DFT results

Q: What does r²SCAN+rVV10 give for a surface Al atom (bonded to 3 N, and to O of the adsorbate; 1.8 Å below the adsorbate-free surface's top heavy atom; one of 2 alike) beside intact adsorbed MoO2Cl2 on AlN (0001) face with adsorbed fluorine (F/top-layer Al atomic ratio = 0.75) (coverage 1.00 per nm²) (remark: the slab has an unscreened polarization field; a bond of the surface opens)?
A: The shortest Al–N bond length is 1.85 Å, the maximum bond distance r_max(Al–N) is 1.89 Å and the Al–O bond length to the adsorbate is 1.88 Å.